First-principles data

Q: What does r2SCAN give for calcite-type GaBO3 (temperature: 600 K)?
A: The lattice thermal conductivity is 8.2 W m⁻¹ K⁻¹, the κ_lat without phonon-isotope scattering is 8.4 W m⁻¹ K⁻¹, the lattice thermal conductivity at a crystallite size of 100 nm is 6.5 W m⁻¹ K⁻¹, the thermal diffusivity of the lattice is 2.0 mm²/s, the CV per unit volume is 4.05 MJ/(m³ K) and the anharmonic phonon line width in % of frequency (heat-capacity-weighted average) is 2.4.

Task: estimate the r2SCAN result for Y2BaGe3O10 [P21/m] (temperature: 300 K).
Answer: lattice thermal conductivity along the a axis 3.3 W m⁻¹ K⁻¹, LTC along the b-axis 2.5 W m⁻¹ K⁻¹ and lattice thermal conductivity along the c axis 3.3 W m⁻¹ K⁻¹